Calculated properties

Co₂Fe₂Ni (space group No. 107) by revTPSS (remark: doubtful: it includes the strain energy of another functional's geometry) => formation energy from the elements 0.04 eV per atom
TaNb2P3 (space group Cm), Cm order with 42% unlike pairs by PET-OMat-S (machine-learned potential) => formation energy from the elements -0.96 eV per atom
InGa4As5 (space group I-4) by PET-OMat-S+D3(BJ) (machine-learned potential) => formation energy from the elements -0.26 eV per atom
Ni4Zr2Si4Ge (space group Ibam) by PBE => formation energy from the elements -0.52 eV per atom